Calculated properties

Task: estimate the r²SCAN result for YZr₃N₄ (space group Pm-3m, no. 221).
Answer: DOS(EF) 0.28 per eV per atom

Q: What does r²SCAN give for PbHg₂O₂(SO₄) (space group P-1, no. 2)?
A: The number of 6s electrons per lead atom in filled states is 1.9, the occupied Pb 6s band center relative to the valence band maximum is -5.01 eV, the number of 6p electrons per lead atom in filled states is 0.8, the occupied Pb 6p band center relative to the valence band maximum is -3.59 eV, the number of 5d electrons per mercury atom in filled states is 9.7 and the occupied Hg 5d band center relative to the valence band maximum is -5.39 eV.